First-principles data

Compound  System  Method  Remark  Result
amorphous HfO₂ with 6.7 OH/nm²  reaction O-H* + Hf(MeCp)2Me(OMe) → O-Hf(MeCp)2Me* + MeOH (Hf(MeCp)2Me(OMe) = methoxo(methyl)bis(methylcyclopentadienyl)hafnium) at a full inhibitor layer of (dimethylamino)trimethylsilane (bound by SiMe3(NMe2) + H* → SiC3H9* + C2H7N; 2.5 per nm²), less one molecule per cell,, 1.19 nm² cell  r2SCAN+rVV10  one patch of a glass that a learned potential made  transition-state Bader charge of the reacting H atom 0.64 e; transition-state Bader charge of the reacting Hf atom 2.27 e
non-crystalline Si₃N₄ with 4.3 surface NH₂ and 4.3 surface NH per square nanometer  reaction N-H* + HfCl4 → N-HfCl3* + HCl at a full inhibitor layer of butyltrihydroxysilane (bound by Si(nBu)(OH)3 + NH2* → SiC4H11O3* + NH3; 3.4 per nm²), less one molecule per cell,, 1.16 nm² cell  r2SCAN+rVV10  an unconfirmed saddle; one patch of a glass that a learned potential made; the reference layer relaxed to a lower form; the slab has a lower form  transition-state Bader charge of the reacting H atom 0.35 e; transition-state Bader charge of the reacting Hf atom 2.60 e; transition-state Bader charge of the reacting Cl atom -0.37 e
m-ZrO₂(1̄11) hydroxylated with 4.5 bridging OH nm⁻²  reaction C4H9O2* + H* → C4H10O2 at a full inhibitor layer of butanal (bound by butanal + H* → C4H9O*; 3.0 per nm²), 1.33 nm² cell  r2SCAN+rVV10  the reference surface relaxed to a lower form  transition-state Bader charge of the reacting H atom 0.61 e